Calculated properties

Q: What does r2SCAN give for C15 CaPt2 (Fd-3m)?
A: The crystal density is 12.76 g/cm3, the E$_{coh}$ is 5.51 eV/atom and the total DOS at the Fermi energy is 0.68 per eV per atom.

Q: What does PBEsol give for Rb$_5$Na$_7$Lu$_4$F$_{24}$ (P2, #3) (compare: mixture)?
A: The GGA-PBEsol bandgap E$_g$ is 5.67 eV.

Q: What does r2SCAN give for K$_3$NaAu$_2$P$_2$ (Pm, #6)?
A: The high-frequency dielectric constant ε$_∞$ is 7.04.

Task: estimate the r2SCAN+rVV10 result for CsCuCl$_2$ (Cmcm, #63).
Answer: electron density-of-states effective mass 0.40 mₑ, m*$_e$ along the lightest axis 0.31 mₑ, effective electron mass m$_n$* in the direction of largest mass 0.47 mₑ, interband spacing to the next-higher band at the electron band edge 1.40 eV, valence-band DOS effective mass 5.12 mₑ and minimum eigenvalue of the hole effective-mass tensor 2.00 mₑ